First-principles data

We ran PET-OMAD-S (machine-learned potential) on Cd5S2Se2Te (C2/m) and found that its volume per atom is 22.3 Å³/atom.
We ran GFN1-xTB (tight binding) on ordered AlP0.5As0.375Sb0.125 (P3m1) and found that its volume per atom is 21.9 Å³/atom.
We ran PET-OMat-S (machine-learned potential) on intermetallic RuNi2Pt2Pd (P4/mmm) and found that its lowest q = 0 optical phonon frequency ν_opt (minus sign if imaginary) is 76.03 cm^-1.
When 15R-ZnS (+0.75% shear strain between [1-100] and [11-20]) is calculated with DFT-HSE06, the theoretical lowest direct band-gap energy E_dir is 3.433 eV. In the lab, unstrained ZnS (zincblende, F-43m) shows a band gap of 3.68 eV (300 K).
When ordered SnZnTe0.75Se1.25 (Cmm2) (Cmm2 order with 25% unlike pairs) is calculated with vdW-DF (remark: doubtful: it includes the strain energy of another functional's geometry), the E − E(Cmm2 order, 58% unlike pairs) is 3.116 meV/atom.
We ran DFT-PBEsol on Y5P (yttrium phosphide) (R-3m) and found that its formation enthalpy is -0.48 eV per atom.
We ran DFT-PBEsol on Re2GaC (rhenium gallium carbide) (C2/m) and found that its formation enthalpy is 0.27 eV per atom.
We ran DFT-PBEsol on Ruddlesden–Popper Sr3Ti2O7 (-3% biaxial strain in the (110) plane) and found that its CBM effective mass is 0.56 m₀.
When La3CoAlS7 (lanthanum cobalt aluminum sulfide) (P6_3) (no spin) is calculated with DFT-r2SCAN, the volume per atom is 22.4 Å³/atom.
When AgSeO2F (P2_1/m) is calculated with DFT-PBEsol, the CBM effective mass is 1.16 m₀.
We ran MACE-MPA-0 (machine-learned potential) on MgCd3Hf4N8 (C2) and found that its bulk modulus K is 120 GPa.
When intermetallic MnRh2Pt6 (C2/m) (on the lattice of MnRh2Ni6) is calculated with HISS, the net spin moment is 0.54 μB/atom.